Al1 Co1 Cu1 (space group P4/nmm)
functional: SCAN
total magnetic moment per atom: 0.48 μ_B/atom

Al1 Cs1 I6 Sr1 (space group P312)
functional: r2SCAN
electron effective mass m*: 0.76 mₑ

MnRu2Sb (space group Fm-3m)
functional: r2SCAN
theoretical energy gap: 0.00 eV

Ag7 Sn1 (space group Fm-3m)
functional: r2SCAN
remark: without LO-TO splitting
top zone-centre optical mode: 162 cm⁻¹

ZnCd4S2Se3 (space group R3m), +2% biaxial strain in the (0001) plane
functional: HSE06
minimum optical phonon frequency ω_min at the Γ point (imaginary modes negative): 28.04 cm⁻¹

B1 Ni1 Pt2 Y1 (space group P4/mmm)
functional: RPA@r²SCAN
ΔH_f: -0.64 eV/atom

Al1 As2 In3 Sb2 (space group Pmm2)
functional: GAM
Debye temperature (elastic): 228.7 K

Ag1 Ni2 Pd1 Sn2 (space group Cmmm), +0.8% equibiaxial strain in (100)
functional: r²SCAN+SOC
theoretical energy gap: 0.00 eV